Compound & Space group & Case & Theory & Remark & Result \\
\hline
Ag1 Ga1 P2 Se6 & P$\bar{3}$1c & +1% biaxial strain in the (0001) plane & r2SCAN+D3(BJ) & doubtful & hole effective mass m$_{h}$* harmonically averaged over directions 0.956 m_e \\
K2 Se4 Sn1 Zn1 & I$\bar{4}$2m & - & MS-PBEl & - & hole effective mass m$_{h}$* harmonically averaged over directions 0.922 m_e \\
C$_{6}$H$_{11}$NO$_{2}$ & Pna2$_{1}$ & at 8 GPa & r2SCAN+D3(BJ) & doubtful & hole effective mass m$_{h}$* harmonically averaged over directions 1.577 m_e \\
C26H20N2O4Te4 & C2/c & - & rev-vdW-DF2 & - & hole effective mass m$_{h}$* harmonically averaged over directions 6.240 m_e \\
ordered Ba$_{0.5}$Sr$_{0.5}$Se$_{0.75}$Te$_{0.25}$ & Pmmm & -1% biaxial strain in the (001) plane & r2SCAN meta-GGA & - & hole effective mass m$_{h}$* harmonically averaged over directions 0.467 m_e; energy relative to the unstrained structure 1.836 meV/atom; direction-averaged in-plane stress σ$_{ip}$ (positive for tension) -0.792 GPa \\
Ag2 Mg1 S1 Se3 Si1 & Cm & - & WC & - & hole effective mass m$_{h}$* harmonically averaged over directions 0.743 m_e \\
Ga2AlB2N5 & Imm2 & - & DFT-LDA & doubtful & hole effective mass m$_{h}$* harmonically averaged over directions 0.798 m_e \\
InGaSTe & Ima2 & at 4.5 GPa & TASK & - & hole effective mass m$_{h}$* harmonically averaged over directions 0.204 m_e \\
Ca1 Cl2 Hg1 O2 Pb1 & Cm & - & r2SCAN meta-GGA & doubtful & hole effective mass m$_{h}$* harmonically averaged over directions 1.740 m_e \\
C$_{8}$H$_{9}$NOS & P$\bar{1}$ & - & HISS & doubtful & hole effective mass m$_{h}$* harmonically averaged over directions 2.640 m_e \\
Ag2 Mg1 Se4 Zr1 & I$\bar{4}$ & +3.6% biaxial strain in the (001) plane, other dimensions held & rMS-RPBEl & - & hole effective mass m$_{h}$* harmonically averaged over directions 1.218 m_e \\
Mg1 Na1 Sb1 & P4/nmm & -2% uniaxial strain along [110] & DFT (PBEsol) & - & hole effective mass m$_{h}$* harmonically averaged over directions 0.384 m_e; energy relative to the unstrained structure 1.315 meV/atom; longitudinal stress in uniaxial tension (+) or compression (−) -0.719 GPa \\
Al1 La1 O1 Si1 & P6$_{3}$mc & at 2.5 GPa & DFT (PBEsol) & - & hole effective mass m$_{h}$* harmonically averaged over directions 0.768 m_e \\
Au1 H6 Li1 Rb2 & I4/mmm & -0.5% uniaxial strain along [100] & TASK & doubtful & hole effective mass m$_{h}$* harmonically averaged over directions 1.111 m_e \\
Br1 H3 Yb2 & P$\bar{3}$m1 & - & vdW-DF-cx+U+SOC & 4f levels left out & hole effective mass m$_{h}$* harmonically averaged over directions 0.205 m_e \\
ordered SrCaSi$_{0.5}$Ge$_{0.5}$ & Imma & - & MVS & - & hole effective mass m$_{h}$* harmonically averaged over directions 0.504 m_e \\